crystal & symmetry & case & functional & remark & result \\
\hline
BN & - & recoiling B atom, hexagonal BN structure, bonded to 3 N, 192-atom cell at 0 K, at r2SCAN+rVV10's lattice, kicked about 3° off [10-10], 59° from pointing at a bonded neighbour, on a line that passes 0.1 Å from the N atom 2.9 Å ahead, one trajectory after a recoil of 67.5 eV & r2SCAN molecular dynamics & - & ΔE$_{pot}$ at 2.28 fs (relative to the pristine crystal) 6.80 eV; ΔE$_{pot}$ at 3.28 fs (relative to the pristine crystal) 9.13 eV; ΔE$_{pot}$ at 4.67 fs (relative to the pristine crystal) 14.04 eV; ΔE$_{pot}$ at 6.87 fs (relative to the pristine crystal) 42.17 eV; ΔE$_{pot}$ at 10.38 fs (relative to the pristine crystal) 32.30 eV; ΔE$_{pot}$ at 15.36 fs (relative to the pristine crystal) 33.84 eV \\
S$_2$W & - & W recoil, 2H polytype, 6 S bonds, 150-atom cell, 0 K, lattice relaxed with r2SCAN+rVV10, recoil direction [-1 0.73 0.27 -0.02], 55° from a bond, straight path passing 0.8 Å from the W atom 3.1 Å ahead, single trajectory, initial kinetic energy 51.4 eV & RPBE on r2SCAN geometries & not checked against measurements & max. PE over trajectory frames (perfect lattice taken as zero) 38.07 eV \\
GaInO$_4$Zn & - & O recoil, layered, Ga/Zn-ordered structure, axes b < a < c, bonded to 1 Ga and 3 In, 182-atom cell at 0 K, kicked along [-1 0.76 0.51], 20° from pointing at a bonded neighbour, on a line that passes 0.8 Å from the In atom 2.1 Å ahead, one trajectory after a recoil of 29.7 eV & HSE06 on r2SCAN geometries & not checked against measurements; may be off, as a trajectory didn't conserve energy well; may depend on the k-points and the cell's size & max. PE over trajectory frames (perfect lattice taken as zero) 20.87 eV \\
Si2N2O & - & recoiling Si atom, sinoite structure, axes c < b < a, bonded to 3 N and 1 O, 200-atom cell at 0 K, kicked about 3° off [-100], 15° from pointing at a bonded neighbour, on a line that passes 0.2 Å from the Si atom 3.1 Å ahead, one trajectory after a recoil of 27.1 eV & r2SCAN molecular dynamics & - & ΔE$_{pot}$ at 36.25 fs (relative to the pristine crystal) 19.50 eV; ΔE$_{pot}$ at 55.55 fs (relative to the pristine crystal) 20.64 eV; ΔE$_{pot}$ at 82.85 fs (relative to the pristine crystal) 18.88 eV; ΔE$_{pot}$ at 124.16 fs (relative to the pristine crystal) 15.91 eV; ΔE$_{pot}$ at 185.35 fs (relative to the pristine crystal) 15.74 eV; ΔE$_{pot}$ at 276.58 fs (relative to the pristine crystal) 14.01 eV \\
N$_4$Si$_3$ & - & N recoil, β-Si$_3$N$_4$, site on a C$_3$ axis, CN = 3 (Si), 182-atom cell, T = 0 K, E$_{PKA}$ = 46.9 eV, initial velocity ≈3° off [10$\bar{1}$0], 6° from a PKA→neighbor bond, impact parameter b = 0.2 Å to Si at 1.7 Å along the path, one MD run & RPBE on r2SCAN geometries & not checked against measurements & max. PE over trajectory frames (perfect lattice taken as zero) 34.68 eV \\
InP & F$\bar{4}$3m, no. 216 & In recoil, struck atom bonded to 4 P, 17.2 eV transferred, single event, 144 atoms per cell, 0 K, initial momentum along [-1 -0.72 0.65], 11° off the direction to a bonded atom, P lying 2.5 Å downrange at a lateral offset of 0.5 Å & r2SCAN molecular dynamics & - & ΔE$_{pot}$ at 73.48 fs (relative to the pristine crystal) 9.91 eV; ΔE$_{pot}$ at 110.25 fs (relative to the pristine crystal) 11.42 eV; ΔE$_{pot}$ at 166.73 fs (relative to the pristine crystal) 12.65 eV; ΔE$_{pot}$ at 251.06 fs (relative to the pristine crystal) 13.41 eV; ΔE$_{pot}$ at 370.88 fs (relative to the pristine crystal) 11.31 eV; ΔE$_{pot}$ at 557.96 fs (relative to the pristine crystal) 10.15 eV \\
GaN & P6$_3$mc, no. 186 & N recoil, B4 (wurtzite) structure, knock-on atom with 4 bonds to Ga, 192-atom box at 0 K, knock-on direction [-0.37 1 -0.63 0.32], 20° from aiming at a first neighbour, Ga atom at forward distance 1.8 Å and lateral offset 0.7 Å, one simulation with 29.7 eV initial kinetic energy & r2SCAN molecular dynamics & may depend on the k-points and the cell's size & ΔE$_{pot}$ at 2.78 fs (relative to the pristine crystal) 5.12 eV; ΔE$_{pot}$ at 3.92 fs (relative to the pristine crystal) 11.63 eV; ΔE$_{pot}$ at 5.11 fs (relative to the pristine crystal) 18.23 eV; ΔE$_{pot}$ at 8.22 fs (relative to the pristine crystal) 9.41 eV; ΔE$_{pot}$ at 12.12 fs (relative to the pristine crystal) 8.10 eV; ΔE$_{pot}$ at 17.91 fs (relative to the pristine crystal) 11.18 eV \\
AlSb & F$\bar{4}$3m, no. 216 & Sb recoil, individual trajectory, 144-atom cell, T = 0 K, struck atom bound to 4 Al atoms and given 13.1 eV of kinetic energy, directed about 3° from [111] and 68° from the direction of a bonding partner, Al atom 4.6 Å forward along the recoil axis at a lateral offset of 2.3 Å & RPBE on r2SCAN geometries & not checked against measurements & max. PE over trajectory frames (perfect lattice taken as zero) 9.86 eV \\
AlF$_3$ & - & Al recoil, α-AlF$_3$ structure, struck atom bonded to 6 F, 176-atom cell, T = 0 K, recoil along [1 -0.81 -0.19 0.09] (four-index hexagonal axes), 38° off the nearest bond vector, passing 1.0 Å from the F atom 3.4 Å ahead, one 42.8 eV recoil run & HSE06 on r2SCAN geometries & not checked against measurements & max. PE over trajectory frames (perfect lattice taken as zero) 29.59 eV \\
ordered In$_{0.5}$Ga$_{0.5}$As & - & In recoil, CuAu-type ordered zincblende, As_4 first-neighbour shell, 144 atoms, T = 0 K, direction [0.59 -0.24 1] at 47° to the closest bond, passing 1.1 Å from the As atom 4.7 Å ahead, one MD run with a 13.1 eV recoil & DFT (r2SCAN) & not checked against measurements & max. PE over trajectory frames (perfect lattice taken as zero) 10.33 eV \\
MgO & Fm$\bar{3}$m, no. 225 & O recoil, struck atom bonded to 6 Mg, 81 eV transferred, single event, 184 atoms per cell, 0 K, initial momentum along [0.63 1 -0.58], 40° off the direction to a bonded atom, Mg lying 3.5 Å downrange at a lateral offset of 0.9 Å & r2SCAN molecular dynamics & - & ΔE$_{pot}$ at 2.52 fs (relative to the pristine crystal) 4.22 eV; ΔE$_{pot}$ at 3.62 fs (relative to the pristine crystal) 8.58 eV; ΔE$_{pot}$ at 5.5 fs (relative to the pristine crystal) 15.33 eV; ΔE$_{pot}$ at 8.3 fs (relative to the pristine crystal) 19.73 eV; ΔE$_{pot}$ at 12.49 fs (relative to the pristine crystal) 20.87 eV; ΔE$_{pot}$ at 18.54 fs (relative to the pristine crystal) 35.19 eV \\
HfO$_2$ & - & O recoil, baddeleyite-type monoclinic phase with a < b < c and β = 99°, 192-atom cell, T = 0 K, one run, primary knock-on atom bonded to 3 Hf, launched with 22.6 eV at ~3° off [010] and 40° from head-on with a bonded neighbour, aimed to miss the O atom 2.5 Å ahead by 1.2 Å & RPBE on r2SCAN geometries & not checked against measurements & max. PE over trajectory frames (perfect lattice taken as zero) 15.51 eV \\
AlAs & F$\bar{4}$3m, no. 216 & As recoil, individual trajectory, 144-atom cell, T = 0 K, struck atom bound to 4 Al atoms and given 13.1 eV of kinetic energy, directed about 3° from [100] and 52° from the direction of a bonding partner, Al atom 4.3 Å forward along the recoil axis at a lateral offset of 1.9 Å & r2SCAN molecular dynamics & - & ΔE$_{pot}$ at 62.31 fs (relative to the pristine crystal) 8.62 eV; ΔE$_{pot}$ at 89.66 fs (relative to the pristine crystal) 10.12 eV; ΔE$_{pot}$ at 133.49 fs (relative to the pristine crystal) 10.96 eV; ΔE$_{pot}$ at 201.67 fs (relative to the pristine crystal) 10.70 eV; ΔE$_{pot}$ at 303.93 fs (relative to the pristine crystal) 10.22 eV \\
MoS2 & - & recoiling S atom, 2H polytype, bonded to 3 Mo, 150-atom cell at 0 K, at r2SCAN+rVV10's lattice, kicked about 3° off the line of one of its bonds, away from that neighbour, 98° from pointing at a bonded neighbour, 133° from the c axis, on a line that passes 0.2 Å from the S atom 4.8 Å ahead, one trajectory after a recoil of 9.09 eV & HSE06 on r2SCAN geometries & not checked against measurements & max. PE over trajectory frames (perfect lattice taken as zero) 8.81 eV \\